Calculated properties

Rb3Li3ZnCd2S6 (F222) | SOGGA11 (remark: doubtful: it includes the strain energy of another functional's geometry) | energy of mixing from RbLiCdS2 and RbLiZnS2 in the I-4m2 structure: -2.040 meV/atom